The reaction O-H* + SiPh(OMe)3 → O-SiPh(OMe)2* + MeOH (SiPh(OMe)3 = trimethoxy(phenyl)silane) on amorphous SiO2 with 4.1 OH per nm² (1.45 nm² cell) was studied in HSE06-D3(BJ)//r²SCAN+rVV10 (remark: r2SCAN+rVV10 missed its lab check on barriers; one patch of a glass that a learned potential made; the slab has a lower form), where its transition-state energy relative to the adsorbed state equals 1.48 eV and its ΔE‡ relative to the separated reactants equals -0.14 eV. The reaction PH3(g) → PH2* + H* (dissociative adsorption) at neighbouring atoms of two dimers in one row (bare Si and bare Si) on otherwise H-passivated Si(001)-2×1 surface (2.36 nm² cell) was studied in HSE06-D3(BJ)//r²SCAN+rVV10 (remark: r2SCAN+rVV10 missed its lab check on barriers), where its forward reaction barrier from the adsorbed state equals 0.08 eV, its ΔETS with reactants at infinite separation as reference equals -1.06 eV and its activation energy of the reverse reaction equals 1.63 eV.